First-principles data

C2H7NS (Cc, monoclinic)
functional: r2SCAN+rVV10
enthalpy of formation: -0.20 eV/atom

Ag2CdSiO4 (I-4, tetragonal)
functional: r2SCAN+rVV10
enthalpy of formation: -1.49 eV/atom

ScMn2Al5 (I4/mmm, tetragonal)
functional: r²SCAN
enthalpy of formation: -0.39 eV/atom

CuBe4Al (F-43m, cubic)
functional: r²SCAN
enthalpy of formation: -0.09 eV/atom

ZnPdSeO6 (P-31c, trigonal)
functional: r2SCAN+rVV10
enthalpy of formation: -0.85 eV/atom

Ca6FeRh3O12 (R32, rhombohedral)
functional: r2SCAN+U
enthalpy of formation: -2.33 eV/atom

TlGaSe2 (I4/mcm, tetragonal)
functional: r2SCAN+rVV10
enthalpy of formation: -0.67 eV/atom

MgCu6Al6 (Immm)
functional: r²SCAN
enthalpy of formation: -0.22 eV/atom